DFT results

As measured, CuAlTe2 (I-42d) has a band gap of 2.06 eV (approximate). evGW0@PBEsol gives CuAlTe₂ in Pmm2 a calculated electronic band gap of 1.5 eV.
MS2 predicts that TlInCdGeSe4 in I222 has a calculated electronic band gap of 0.4 eV.
HISS predicts that GaB₂NP₂ in P3m1 (on the lattice of GaB2NAs2) has a calculated electronic band gap of 2.1 eV.
r2SCAN-L predicts that SrPd3Ge in Imma has a calculated electronic band gap of 0.0 eV.
TASK gives Pb₃CdSeTe₃ in Cm (at 6 GPa) a calculated electronic band gap of 0.8 eV.
DFT-PBEsol gives Ag2CuAl6 in Immm a calculated electronic band gap of 0.0 eV.
MGGAC predicts that Cu2Al3 in P-3m1 (+1.6% uniaxial strain along [1-100]) has a calculated electronic band gap of 0.0 eV.
HSEsol predicts that Mg₂HfAl in P4/mmm (on the lattice of Mg2HfIn) has a calculated electronic band gap of 0.0 eV.